Simulation summary

| Formula | Space group | Case | Theory | Remark | Result |
|---|---|---|---|---|---|
| rhombohedral YOF | R-3m | Mo_{i}, chemical potentials referenced to the elemental phases | rev-vdW-DF2 with HSE06 band edges | a lower state may be missing; not checked against measurements | formation energy for E_F in the middle of the band gap 4.35 eV; thermodynamically stable charge state at E_F = E_VBM + E_g/2 2 e |
| beta-Si3N4 | - | As_{Si}, chemical potentials referenced to the elemental phases | r2SCAN with HSE06 band edges | not checked against measurements | formation energy for E_F in the middle of the band gap 5.69 eV; thermodynamically stable charge state at E_F = E_VBM + E_g/2 1 e |
| HfZrO4 (hafnium zirconium oxide) | Cmmm | Er_{Zr}, chemical potentials referenced to the elemental phases | rev-vdW-DF2 with HSE06 band edges | the guest's 4f shell is frozen; not checked against measurements | formation energy for E_F in the middle of the band gap 0.79 eV; thermodynamically stable charge state at E_F = E_VBM + E_g/2 -1 e |
| zinc blende AlAs | - | Ga_{Al}, chemical potentials referenced to the elemental phases | r2SCAN with HSE06 band edges | not checked against measurements | formation energy for E_F in the middle of the band gap 0.37 eV; thermodynamically stable charge state at E_F = E_VBM + E_g/2 0.00 e |
| alpha-GeTe | R3m | Cd_{Ge}, chemical potentials referenced to the elemental phases | r2SCAN+rVV10 with HSE06 band edges | not checked against measurements | formation energy for E_F in the middle of the band gap -0.60 eV; thermodynamically stable charge state at E_F = E_VBM + E_g/2 0.00 e |
| ZnInGaO4 (zinc indium gallium oxide) | R3m | Mg_{i}, chemical potentials referenced to the elemental phases | DFT-HSE06 | a lower state may be missing; not checked against measurements | formation energy for E_F in the middle of the band gap -2.70 eV; thermodynamically stable charge state at E_F = E_VBM + E_g/2 2 e; defect formation energy of the +2 charge state for E_F at the valence band edge -5.74 eV |
| 2H-WSe2 | - | P_{Se}, chemical potentials referenced to the elemental phases | rev-vdW-DF2 with HSE06 band edges | not checked against measurements | formation energy for E_F in the middle of the band gap 0.77 eV; thermodynamically stable charge state at E_F = E_VBM + E_g/2 -1 e |
| anatase TiO2 | - | La_{Ti}, chemical potentials referenced to the elemental phases | DFT-HSE06 | a hybrid suits this metal reservoir poorly; not checked against measurements | formation energy for E_F in the middle of the band gap 3.30 eV; thermodynamically stable charge state at E_F = E_VBM + E_g/2 -1 e; defect formation energy of the +3 charge state for E_F at the valence band edge 0.29 eV; defect formation energy of the -1 charge state for E_F at the valence band edge 5.14 eV |